Simulation summary

1. tetragonal (P42/nmc) phase of ZrO2 doped with Nd on 18.8% of cation sites, with 4.69% of the O sites vacant for charge compensation, unstressed, disorder represented by a single Zr26Nd6O61 quasirandom cell: DFT-r2SCAN (remark: not checked against measurements; the tetragonal cell is distorted, and is tetragonal only on average; nearer to cubic than to tetragonal) mean optical dielectric constant 4.89
2. V_O near the a-SiO2/a-InGaZnO4 interface, 0.3 Å into the amorphous SiO2 from interface 1, at a site bonded to 1 In + 1 Si + 1 Zn, Fermi level at the VBM of amorphous InGaZnO4, against O2 molecules: DFT-r2SCAN (remark: one site in one model; not checked against measurements) defect formation energy in charge state +1 3.56 eV, defect formation energy in charge state 0 5.03 eV
3. Si(100)-2×1 surface saturated with H–Si–Si–NH2 dimers, all oriented the same way within a row, Cl atom (in ClMoO2; bonded to Mo) of the adsorbed product of the step N-H* + MoO2Cl2 → N-MoO2Cl* + HCl, adsorbed at a surface density of 0.85 × 10¹⁴ per cm²: r2SCAN ΔSCF on r2SCAN+rVV10 geometries (remark: not checked against measurements; the product may have lower forms) Cl 2p3/2 CLS in the initial-state approximation, relative to Cl bonded to Mo in isolated MoO2Cl2 molecules -1.37 eV
4. β-Ga2O3:Zr (C2/m) with [Zr] = 3.2×10²¹ cm⁻³ (8.33% of the Ga sites), ordered array of neutral impurities, 6 nearest-neighbor O, pure host's r2SCAN lattice, spin-orbit coupling neglected: TASK on r2SCAN geometries (remark: the same calculation in HSE06 missed its lab check; dopant states pin the Fermi level, so the carrier count is an estimate) a-axis optical effective mass of the pure host with the Fermi level rigidly shifted to give the same electron density 0.595 m0, m_opt,b of the pristine host under rigid-band electron doping to the same carrier concentration 0.544 m0, conductivity effective mass normal to a and b for the undoped host with rigid bands filled to the same electron concentration 0.547 m0
5. a free-standing (001) film of 6 cation layers cut from polar orthorhombic (Pca21) HfO2, polar axis c, 1×2 cell, with 2 × (OH⁻ added on the positive face and H⁺ added on the negative face), doped with 1 Ba for Hf and 1 O vacancy per 52 Å² cell, dopants in the outermost cation layer at the polarization's positive face: r2SCAN on r2SCAN+rVV10 geometries (remark: not checked against measurements) solution energy (taking up rock-salt BaO and giving off monoclinic HfO2) -1.880 eV per Ba
6. SiCl4 adsorbed on bare bixbyite-structured Y2O3(111), coverage 0.52 per nm², reacted: split into SiCl3 (on O) and Cl (on Y), 1 Si-Cl bond opened: r2SCAN+rVV10 (remark: not checked against measurements; other products may be lower) energy of reactive adsorption from the gas phase, negative for exothermic adsorption -4.10 eV
7. single iridium adatom on two pseudomorphic layers of Rh on Ir(111): RPBE (remark: not checked against measurements; functionals disagree on its spin; the added element's arrangement is assumed) Ed (hopping, easiest direction) 0.313 eV
8. SiHCl2(ads) → SiCl2(ads) + H(ads) on the Cu(111) surface: r2SCAN+rVV10//rev-vdW-DF2 (remark: the same calculation in rev-vdW-DF2 missed its lab check) forward activation barrier from the adsorbed reactant 0.23 eV
9. the aqueous cleavage of the B-O bond of BF2-OSi(OH)3 (a cluster model of borosilicate glass) by water (helped by H3PO4), 3 further explicit waters, etchant at 1 mol/L, associative path: r2SCAN-D4/SMD//B3LYP-D4 (remark: this method missed its lab check; in ωB97M-V/SMD it lies below a neighboring minimum, so is no barrier from that side) Gibbs free energy of TS2 (2 H transfers) relative to the separated reactants at 25 °C -30.0 kJ/mol
10. amorphous RuO2 film on Ru(0001) bearing 3.8 OH/nm² (model of the native oxide on Ru), reaction MoOCl4 → MoOCl3* + Cl*, surface cell area 1.57 nm², p = 10 Pa: transition-state theory on rev-vdW-DF2//r2SCAN+rVV10 (remark: this method missed its lab check on sticking probabilities; a lower path may exist; a structure isn't fully relaxed; includes a rearrangement of the surface; its electronic state is in doubt; one patch of a glass that a learned potential made; with estimated vibrations) common logarithm of the forward reaction rate coefficient (per second, from the adsorbed state) at 250 °C 3.2
11. perovskite-type SrTiO3 in which hafnium replaces 1 of the titanium atoms in 4 formula units, (111) film at -2% biaxial strain, space group P1, pseudocubic axes a ≤ b ≤ c, single domain at 0 K and fixed strain: DFT (LDA) (remark: the same calculation in r2SCAN+rVV10 missed its lab check; for one orientation of the dopants; seems to include a switch that may be irreversible; the cell is polar, so this may be a frozen ferroelectric's response; omits the quantum motion that keeps real SrTiO3 non-polar) out-of-plane εr between E = −1 and +1 MV/cm 161, field-induced polarization perpendicular to the film at 1 MV/cm, for the stiffer field polarity 10.01 μC/cm2, electrostatic energy density stored at 1 MV/cm in the dielectrically stiffer direction along the film normal 4.27 J/cm³
12. O vacancy with added N near the amorphous Al2O3/amorphous InGaZnO4 interface, z = 1.2 Å into amorphous Al2O3, with z = 0 at interface 1: DFT-HSE06 (remark: one site in one model; this method missed its lab check) isotropic part of the 14N hyperfine tensor at the atom with the largest spin, charge state +4 31.8 MHz
13. wurtzite Al0.75Sc0.25N with 16.7% Y on the cation sublattice, (0001) film, +1% biaxial strain, one Al28Sc12Y8N48 SQS: DFT-r2SCAN (remark: not checked against measurements) static dielectric tensor component ε11 = ε22 at constant strain (3 ∥ c) 10.52, κ33 (static, fixed strain) 15.14
14. TiF4 + SiH4 → Ti(SiH3)F3 + HF (silylation, gas phase): ωB97X-D3(BJ) Ti-Si bond length in the first product (bond formed by the reaction) 2.54 angstrom, Mayer bond order (MBO) of the newly formed Ti–Si bond in the first product 0.96, net atomic charge of Ti in the first product by Hirshfeld partitioning 0.65 e, H-F distance (new bond, second product) 0.93 angstrom, Mayer bond order of the new H-F bond in the second product 0.97
15. the aqueous conversion of [Cd(HPO4)(H2O)5] (distorted octahedral, singlet, ligand bound by 1 phosphoryl O, protonated at phosphoryl O) to [Cd(HPO4)(H2O)4] (trigonal bipyramidal, singlet, ligand bound by 1 phosphoryl O, protonated at phosphoryl O), balanced by liquid water; ligand, in any protonation state: phosphate: PBE0-D3(BJ)/SMD//B3LYP-D4 with no outer waters (remark: not checked against measurements) standard free energy change ΔG° at 25 °C -9.4 kJ/mol
16. amorphous InZnO_x (In/Zn = 1/3), Zn atom (with a share of the trapped electrons; neighbours O at 1.85, 1.89 and 2.04 Å; nearest metal Zn at 2.61 Å; 1.92 Å from the defect) at an O vacancy (charge 0; the missing O was bonded to 1 In and 3 Zn; nearest metals Zn at 1.7 Å, In at 1.9 Å, Zn at 1.9 Å, Zn at 2.2 Å and Zn at 3.0 Å): LAK ΔSCF on r2SCAN geometries (remark: not checked against measurements; a learned potential made the glass; it may ionize in a larger cell) XPS chemical shift ΔEb of the Zn 2p level relative to its mean in the defect-free film -0.27 eV
17. electron-induced ionization and fragmentation of an isolated Fe(O2CH) molecule into atomic iron and a rearranged O2CH⁺ ion (2 outgoing electrons): ωB97M-V//ωB97X-D3(BJ) (remark: not checked against measurements; a ground state's spin is unsure) thermodynamic threshold energy at 0 K 11.05 eV
18. one Ta atom on free-standing monolayer 1H-MoS2 with two S vacancies, one in each face and as close as they can be, where it lands: r2SCAN+rVV10 Bader charge of Ta 0.92 e, local magnetic moment on the Ta atom from Hirshfeld partitioning 0.00 Bohr magnetons, net spin moment 1 Bohr magnetons, shortest Ta-Mo distance 2.50 angstrom, shortest Ta-S distance 2.63 angstrom
19. HfZrO4 in Pc, hafnium-site silicon, polar orthorhombic phase, Hf and Zr in alternate (001) planes, charge +1, spin 1/2, about C1 symmetry, nucleus: Si with 4 O at 1.62 to 1.70 Å and 1 Zr at 2.94 Å, part of the defect, 3.3 Å from the atom with the most spin: DD-PBE0 on HSE06 geometries local spin population from Voronoi analysis -0.001 electrons
20. O vacancy with added N near the amorphous HfO2/amorphous In3GaZn2O8 interface, z = 2.9 Å into amorphous In3GaZn2O8, with z = 0 at interface 1: HISS (remark: one site in one model; the same calculation in HSE06 missed its lab check) thermodynamic transition level ε(+2/-1) relative to the valence band maximum of amorphous In3GaZn2O8 1.99 eV
21. atomic S adsorbed on a-HfO2 with 6.7 OH nm⁻², adsorbate surface density 0.84 × 10¹⁸ m⁻²: rev-vdW-DF2//r2SCAN+rVV10 (remark: not checked against measurements; one small patch, and a learned potential made the glass; a bond of the surface opens) energy of adsorption, negative when adsorption is favorable -2.26 eV
22. RhI3(ads) → RhI2(ads) + I(ads) on the Rh(111) surface: RPBE//rev-vdW-DF2 forward activation barrier from the adsorbed reactant 0.19 eV, transition-state level on the energy profile, with the gas-phase reactant as zero -4.17 eV
23. the gas-phase reaction GaCl2(NiPr2) → GaCl2(NHiPr) + propene: transition-state theory on r2SCAN-D4//PBE0-D3(BJ) (remark: not checked against measurements) log10 k_uni (s⁻¹) in the high-pressure limit at 200 °C -16.2, log10 k_uni (s⁻¹) in the high-pressure limit at 300 °C -11.0, log10 k_uni (s⁻¹) in the high-pressure limit at 400 °C -7.3
24. RhSn2 in Cmce, relaxed using the r2SCAN functional, b the shortest axis and a the longest: r2SCAN + SOC + Boltzmann transport with a constant mean free path (remark: not checked against measurements) relative resistivity change in a transverse magnetic field (orbital effect, averaged over three axes, B times mean free path of 100 T nm) 4.0 %, relative resistivity change in a transverse magnetic field (orbital effect, averaged over three axes, B times mean free path of 1000 T nm) 110 %, orbital Δρ∥/ρ0 averaged over three axes at Bℓ = 100 T·nm 1.9 %, orbital Δρ∥/ρ0 averaged over three axes at Bℓ = 1000 T·nm 26 %